Computed values

A Zn atom (bonded to 5 O; 2.74 Å from the defect) at interstitial H (charge +1; as a hydroxyl; nearest metals Ga at 2.3 Å, Zn at 2.5 Å, Zn at 2.5 Å, In at 2.6 Å and Zn at 2.7 Å) in InGaZnO4 in the amorphous state was studied in LAK on r²SCAN geometries (remark: such values missed their lab check; a learned potential made the glass), where its electric quadrupole interaction constant C_Q(⁶⁷Zn) equals -15.3 MHz.